tetragonal Rh₂PtSn [#123]; r²SCAN (remark: without LO-TO splitting); maximum zone-center phonon frequency (no LO-TO splitting): 215 cm-1
tetragonal PtIr₂CuAl₄ [#99]; GGA-PBEsol; compression modulus: 200 GPa
triclinic W₂SeSTe₂ [#1]; SOGGA (remark: doubtful); average electron effective mass: 0.65 mₑ
Hf3Rh2Pt [P4/mmm]; PET-MAD-S 1.6 (machine-learned potential) (remark: without LO-TO splitting); maximum zone-center phonon frequency (no LO-TO splitting): 149 cm-1
rhombohedral CaAu₄P₂ [#166]; r2SCAN+SOC; average volume per atom: 19 Å³ per atom
Y6NbSe12 [R-3]; r²SCAN; computed energy gap: 0.0 eV
ZrSn2S2Se4 [C2/m], at 0.5 GPa; rVV10 (remark: without LO-TO splitting); maximum zone-center phonon frequency (no LO-TO splitting): 282 cm-1
rhombohedral Sn₇STe₆ [#166]; HSE (remark: doubtful: the gap is so narrow that the bands may be crossed or inverted); computed energy gap: 0.1 eV